Calculated properties

We ran HSE06 hybrid DFT on the (11-20) surface plane of Ac2S2Te [P-3m1] (film thickness 4.8 Å) and found that its surface energy is 0.6 J/m².
When the (100) surface of Na5InS4 [P21/m] (13.4 Å film) is calculated with DFT (PBEsol), the surface energy is 0.4 J/m².